Computed values

InNd2Ni2 (space group Cmmm, orthorhombic) by DFT-r2SCAN → shear modulus μ 32 GPa, Young's modulus 84 GPa
Cu2O10Se3 (space group P1, triclinic) by r2SCAN+U+rVV10 → shear modulus μ 18 GPa, Young's modulus 45 GPa
Pd4PtBi3Sb (space group P63/mmc) by r2SCAN+rVV10 → shear modulus μ 22 GPa, Young's modulus 63 GPa
B4C4Nb3Ta2V2 (space group Immm, orthorhombic) by DFT-r2SCAN → shear modulus μ 230 GPa, Young's modulus 553 GPa
Mn3O12Ra2Rb2Te (space group P-3m1, trigonal) by r2SCAN+U → shear modulus μ 21 GPa, Young's modulus 56 GPa
AlC3Ti2W2 (space group R-3m, rhombohedral) by DFT-r2SCAN → shear modulus μ 152 GPa, Young's modulus 380 GPa
O14Tl3V5 (space group P31m, trigonal) by r2SCAN+U+rVV10 → shear modulus μ 25 GPa, Young's modulus 65 GPa
Cr3O6Sb (space group P2/c, monoclinic) by r2SCAN+U → shear modulus μ 82 GPa, Young's modulus 207 GPa